Calculated properties

According to MACE-MPA-0+D3(BJ) (machine-learned potential), ZnSiO3 (space group R3c, No. 161) has an elastic stiffness c44 of 118.4 GPa, a polycrystalline Poisson's ratio ν (Hill average) of 0.261, a longitudinal acoustic velocity (polycrystalline average) of 8.631 km s⁻¹, a transverse sound velocity v_t of the polycrystalline aggregate of 4.907 km s⁻¹ and a θ_D from the mean sound velocity of 794.1 K.

According to PET-MAD-S 1.6 (machine-learned potential), VW2N3 (space group R32, No. 155) has an elastic stiffness c44 of 123.4 GPa, a polycrystalline Poisson's ratio ν (Hill average) of 0.303, a longitudinal acoustic velocity (polycrystalline average) of 6.329 km s⁻¹, a transverse sound velocity v_t of the polycrystalline aggregate of 3.367 km s⁻¹ and a θ_D from the mean sound velocity of 525.8 K.

According to PET-OMAD-S (machine-learned potential), ordered AlP0.8Sb0.2 (space group R3m, No. 160) has an elastic stiffness c44 of 33.15 GPa, a polycrystalline Poisson's ratio ν (Hill average) of 0.292, a calculated Vickers hardness (empirical relation) of 5.418 GPa, a longitudinal acoustic velocity (polycrystalline average) of 6.515 km s⁻¹, a transverse sound velocity v_t of the polycrystalline aggregate of 3.529 km s⁻¹ and a θ_D from the mean sound velocity of 418.8 K.

According to MACE-MPA-0 (machine-learned potential), Lu2Hf2O5Se2 (space group I4/mmm) has an elastic stiffness c44 of 40.35 GPa, a polycrystalline Poisson's ratio ν (Hill average) of 0.316, a longitudinal acoustic velocity (polycrystalline average) of 4.972 km s⁻¹, a transverse sound velocity v_t of the polycrystalline aggregate of 2.579 km s⁻¹ and a θ_D from the mean sound velocity of 334.6 K.

According to MACE-MPA-0 (machine-learned potential), LiLa2AuO2Te2 (space group P-4m2, No. 115) has an elastic stiffness c44 of 19.76 GPa, a polycrystalline Poisson's ratio ν (Hill average) of 0.322, a longitudinal acoustic velocity (polycrystalline average) of 3.583 km s⁻¹, a transverse sound velocity v_t of the polycrystalline aggregate of 1.838 km s⁻¹ and a θ_D from the mean sound velocity of 219.3 K.

At the PET-MAD-S 1.6 (machine-learned potential) level, Zr2Ru3In (space group P4/mmm, No. 123) shows an elastic stiffness c44 of 54.42 GPa, a polycrystalline Poisson's ratio ν (Hill average) of 0.281, a longitudinal acoustic velocity (polycrystalline average) of 5.131 km s⁻¹, a transverse sound velocity v_t of the polycrystalline aggregate of 2.832 km s⁻¹ and a θ_D from the mean sound velocity of 364.9 K.

At the GGA-PBEsol level, Ga4Al2N3P3 (space group P3m1, No. 156) shows an elastic stiffness c44 of 53.43 GPa, a polycrystalline Poisson's ratio ν (Hill average) of 0.274, a calculated Vickers hardness (empirical relation) of 9.384 GPa, a longitudinal acoustic velocity (polycrystalline average) of 6.829 km s⁻¹, a transverse sound velocity v_t of the polycrystalline aggregate of 3.812 km s⁻¹ and a θ_D from the mean sound velocity of 510.8 K.

At the MACE-MPA-0 (machine-learned potential) level, MnPtNi2N (space group P4/mmm, No. 123) shows an elastic stiffness c44 of 81.17 GPa, a polycrystalline Poisson's ratio ν (Hill average) of 0.314, a longitudinal acoustic velocity (polycrystalline average) of 5.301 km s⁻¹, a transverse sound velocity v_t of the polycrystalline aggregate of 2.763 km s⁻¹ and a θ_D from the mean sound velocity of 410.0 K.

At the MACE-MPA-0 (machine-learned potential) level, La2Ni3Ge (space group P-6m2, No. 187) shows an elastic stiffness c44 of 26.62 GPa, a polycrystalline Poisson's ratio ν (Hill average) of 0.366, a longitudinal acoustic velocity (polycrystalline average) of 3.969 km s⁻¹, a transverse sound velocity v_t of the polycrystalline aggregate of 1.827 km s⁻¹ and a θ_D from the mean sound velocity of 224.5 K.

According to PET-OMAD-S (machine-learned potential), RbCsY2Se4 (space group P-6m2, No. 187) has an elastic stiffness c44 of 23.19 GPa, a polycrystalline Poisson's ratio ν (Hill average) of 0.253, a longitudinal acoustic velocity (polycrystalline average) of 3.699 km s⁻¹, a transverse sound velocity v_t of the polycrystalline aggregate of 2.127 km s⁻¹ and a θ_D from the mean sound velocity of 225.5 K.

At the EAM (force field) level, NiAuCu2 (space group R3m, No. 160) shows an elastic stiffness c44 of 29.38 GPa, a polycrystalline Poisson's ratio ν (Hill average) of 0.400, a longitudinal acoustic velocity (polycrystalline average) of 3.713 km s⁻¹, a transverse sound velocity v_t of the polycrystalline aggregate of 1.516 km s⁻¹ and a θ_D from the mean sound velocity of 215.7 K.

According to EAM (force field), Cu5Ag (space group P-6m2) has an elastic stiffness c44 of 17.98 GPa, a polycrystalline Poisson's ratio ν (Hill average) of 0.409, a longitudinal acoustic velocity (polycrystalline average) of 4.016 km s⁻¹, a transverse sound velocity v_t of the polycrystalline aggregate of 1.573 km s⁻¹ and a θ_D from the mean sound velocity of 225.4 K.

According to MACE-MPA-0 (machine-learned potential), Sr2MgO2ClBr (space group I4mm, No. 107) has an elastic stiffness c44 of 20.28 GPa, a polycrystalline Poisson's ratio ν (Hill average) of 0.206, a longitudinal acoustic velocity (polycrystalline average) of 4.483 km s⁻¹, a transverse sound velocity v_t of the polycrystalline aggregate of 2.727 km s⁻¹ and a θ_D from the mean sound velocity of 328.4 K.

At the PET-OMAD-S (machine-learned potential) level, ordered InAs0.6Sb0.4 (space group R3m, No. 160) shows an elastic stiffness c44 of 18.67 GPa, a polycrystalline Poisson's ratio ν (Hill average) of 0.299, a calculated Vickers hardness (empirical relation) of 3.238 GPa, a longitudinal acoustic velocity (polycrystalline average) of 3.648 km s⁻¹, a transverse sound velocity v_t of the polycrystalline aggregate of 1.951 km s⁻¹ and a θ_D from the mean sound velocity of 207.2 K.

According to GGA-PBEsol, ScZr2N3 (space group P-3m1, No. 164) has an elastic stiffness c44 of 184.9 GPa, a polarization-averaged intraband plasma energy of 6.737 eV, a bare in-plane plasma frequency ω_p,ab of 7.210 eV, an intraband plasma frequency ω_p (E ∥ c) of 5.676 eV, a directionally averaged resistivity–mean free path product of 9.575 10⁻¹⁶ Ω m² and a product of resistivity and electron mean free path in the ab plane of 8.403 10⁻¹⁶ Ω m².

At the PET-OMAD-S (machine-learned potential) level, Y5Mg (space group P-6m2, No. 187) shows an elastic stiffness c44 of 19.96 GPa, a polycrystalline Poisson's ratio ν (Hill average) of 0.277, a longitudinal acoustic velocity (polycrystalline average) of 3.708 km s⁻¹, a transverse sound velocity v_t of the polycrystalline aggregate of 2.059 km s⁻¹ and a θ_D from the mean sound velocity of 219.2 K.

At the PBEsol+D3(BJ)+SOC level, SrLu2S2H4 (space group I4/mmm, No. 139) shows an elastic stiffness c44 of 65.03 GPa, a polycrystalline Poisson's ratio ν (Hill average) of 0.198, a longitudinal acoustic velocity (polycrystalline average) of 4.941 km s⁻¹, a transverse sound velocity v_t of the polycrystalline aggregate of 3.031 km s⁻¹ and a θ_D from the mean sound velocity of 418.0 K.

At the PET-MAD-S 1.6 (machine-learned potential) level, IrAg2CuAl4 (space group P3m1, No. 156) shows an elastic stiffness c44 of 27.01 GPa, a polycrystalline Poisson's ratio ν (Hill average) of 0.344, a longitudinal acoustic velocity (polycrystalline average) of 4.851 km s⁻¹, a transverse sound velocity v_t of the polycrystalline aggregate of 2.363 km s⁻¹ and a θ_D from the mean sound velocity of 315.7 K.

At the PET-MAD-S 1.6 (machine-learned potential) level, CsZnBiF6 (space group P312, No. 149) shows an elastic stiffness c44 of 11.09 GPa, a polycrystalline Poisson's ratio ν (Hill average) of 0.386, a longitudinal acoustic velocity (polycrystalline average) of 2.907 km s⁻¹, a transverse sound velocity v_t of the polycrystalline aggregate of 1.252 km s⁻¹ and a θ_D from the mean sound velocity of 152.9 K.

At the PET-OMAD-S (machine-learned potential) level, CaAl2Se4 (space group I422, No. 97) shows an elastic stiffness c44 of 23.80 GPa, a polycrystalline Poisson's ratio ν (Hill average) of 0.254, a longitudinal acoustic velocity (polycrystalline average) of 4.029 km s⁻¹, a transverse sound velocity v_t of the polycrystalline aggregate of 2.313 km s⁻¹ and a θ_D from the mean sound velocity of 264.2 K.

At the SevenNet-0 (machine-learned potential) level, Mg2Pd3As (space group R-3m, No. 166) shows an elastic stiffness c44 of 22.86 GPa, a polycrystalline Poisson's ratio ν (Hill average) of 0.381, a longitudinal acoustic velocity (polycrystalline average) of 4.410 km s⁻¹, a transverse sound velocity v_t of the polycrystalline aggregate of 1.932 km s⁻¹ and a θ_D from the mean sound velocity of 251.2 K.

According to HSE06, AgCu2I4 (space group P-42m, No. 111) has an elastic stiffness c44 of 8.59 GPa, a polycrystalline Poisson's ratio ν (Hill average) of 0.358, a longitudinal acoustic velocity (polycrystalline average) of 2.291 km s⁻¹, a transverse sound velocity v_t of the polycrystalline aggregate of 1.077 km s⁻¹ and a θ_D from the mean sound velocity of 112.3 K.

At the PET-MAD-S 1.6 (machine-learned potential) level, SrCaCl2 (space group R-3m) (remark: doubtful: it relaxed to a cell whose proportions differ from the given one's by over 8%) shows an elastic stiffness c44 of 10.07 GPa, a polycrystalline Poisson's ratio ν (Hill average) of 0.338, a longitudinal acoustic velocity (polycrystalline average) of 4.017 km s⁻¹, a transverse sound velocity v_t of the polycrystalline aggregate of 1.989 km s⁻¹ and a θ_D from the mean sound velocity of 200.8 K.

According to PET-OMAD-S (machine-learned potential), La2Pd2SnAs (space group P-6m2, No. 187) has an elastic stiffness c44 of 27.15 GPa, a polycrystalline Poisson's ratio ν (Hill average) of 0.390, a longitudinal acoustic velocity (polycrystalline average) of 3.612 km s⁻¹, a transverse sound velocity v_t of the polycrystalline aggregate of 1.532 km s⁻¹ and a θ_D from the mean sound velocity of 180.4 K.